DFT results

Re single atom + 2 V_Se2 (adjacent columns) in free-standing 1H-WSe<sub>2</sub> monolayer; RPBE on r²SCAN+rVV10 geometries (remark: the same calculation in r2SCAN+rVV10 missed its lab check); E<sub>TS</sub> (through-sheet penetration, free atom = 0): -3.83 eV; energy change from an adatom on the pristine sheet to the transition state for crossing the sheet: -3.76 eV
single C atom on free-standing graphene with a divacancy whose 4 edge carbons are substituted by N; RPBE-D3(0) on r²SCAN+rVV10 geometries (remark: r2SCAN+rVV10 missed the one such barrier measured; changing places with one of the sheet's atoms may be far easier; partly strain, at r2SCAN+rVV10's lattice constant); relative energy ΔE at the permeation TS (vs. free atom): -5.04 eV; energy at the highest point of the path through the sheet, relative to an adatom on the pristine sheet: -3.91 eV
V single atom on defective free-standing 1H-MoSe<sub>2</sub> monolayer with a seven-atom vacancy (1 Mo + its 6 Se neighbours); RPBE on r²SCAN+rVV10 geometries (remark: the same calculation in r2SCAN+rVV10 missed its lab check; the top is a crossing of two electronic states; includes a lasting relaxation of the sheet; the empty opening is metastable); E<sub>TS</sub> (through-sheet penetration, free atom = 0): -5.57 eV; energy change from an adatom on the pristine sheet to the transition state for crossing the sheet: -4.02 eV
one Si atom on free-standing monolayer h-BN with a four-atom hole (one N and its three neighbours) whose 6 rim atoms each carry one H; HSE06-D3(BJ) on r²SCAN+rVV10 geometries (remark: r2SCAN+rVV10 missed the one such barrier measured; partly strain, at r2SCAN+rVV10's lattice constant); relative energy ΔE at the permeation TS (vs. free atom): 0.30 eV; energy at the highest point of the path through the sheet, relative to an adatom on the pristine sheet: 1.08 eV
Nb single atom + V_Se(top) in free-standing 1H-MoSe<sub>2</sub> monolayer; RPBE on r²SCAN+rVV10 geometries (remark: the same calculation in r2SCAN+rVV10 missed its lab check; the highest hop lies on one face, not in the crossing); E<sub>TS</sub> (through-sheet penetration, free atom = 0): -1.25 eV; energy change from an adatom on the pristine sheet to the transition state for crossing the sheet: 0.45 eV
Zr single atom + V_S(top) in free-standing GaS monolayer; rev-vdW-DF2 on r²SCAN+rVV10 geometries (remark: the same calculation in r2SCAN+rVV10 missed its lab check; may not be converged); E<sub>TS</sub> (through-sheet penetration, free atom = 0): -3.99 eV; energy change from an adatom on the pristine sheet to the transition state for crossing the sheet: -0.39 eV
one Cr atom on unsupported 1H-MoS<sub>2</sub> monolayer at 2% biaxial tensile strain with a closest pair of S vacancies split between the two faces; rev-vdW-DF2 on r²SCAN+rVV10 geometries (remark: the same calculation in r2SCAN+rVV10 missed its lab check; the top is a crossing of two electronic states); E<sub>TS</sub> (through-sheet penetration, free atom = 0): -1.34 eV; energy change from an adatom on the pristine sheet to the transition state for crossing the sheet: 0.11 eV
one F atom on free-standing monolayer 1H-MoS2 with two S vacancies, one in each face and as close as they can be; RPBE-D3(0) on r²SCAN+rVV10 geometries (remark: r2SCAN+rVV10 missed the one such barrier measured; bonds of the sheet break open; partly strain, at r2SCAN+rVV10's lattice constant); relative energy ΔE at the permeation TS (vs. free atom): -1.79 eV; energy relative to ½ F<sub>2</sub> at the transition state for passing through: -0.81 eV; energy at the highest point of the path through the sheet, relative to an adatom on the pristine sheet: -0.35 eV
one O atom on freestanding h-BN monolayer with a 6-atom vacancy cluster (one hexagon); r²SCAN+rVV10 (remark: not checked against measurements; roughly relaxed, and needn't be a minimum or a saddle); E − E<sub>free</sub> atom with the atom fixed at the bottleneck of the widest channel: -0.58 eV
single O atom on free-standing graphene with a six-atom, one-ring hole whose 6 edge atoms are each terminated by one F; rev-vdW-DF2 on r²SCAN+rVV10 geometries (remark: r2SCAN+rVV10 missed the one such barrier measured; partly strain, at r2SCAN+rVV10's lattice constant); relative energy ΔE at the permeation TS (vs. free atom): -2.08 eV; energy relative to ½ O<sub>2</sub> at the transition state for passing through: 0.99 eV; energy at the highest point of the path through the sheet, relative to an adatom on the pristine sheet: 0.10 eV
one Br atom on free-standing graphene with a divacancy whose 4 rim atoms each carry one H; rev-vdW-DF2 on r²SCAN+rVV10 geometries (remark: r2SCAN+rVV10 missed the one such barrier measured; partly strain, at r2SCAN+rVV10's lattice constant); relative energy ΔE at the permeation TS (vs. free atom): 2.96 eV; energy relative to ½ Br<sub>2</sub> at the transition state for passing through: 4.19 eV; energy at the highest point of the path through the sheet, relative to an adatom on the pristine sheet: 3.82 eV
one N atom on freestanding h-BN monolayer with a 6-atom vacancy cluster (one hexagon); r²SCAN+rVV10 (remark: not checked against measurements; roughly relaxed, and needn't be a minimum or a saddle); E − E<sub>free</sub> atom with the atom fixed at the bottleneck of the widest channel: -0.20 eV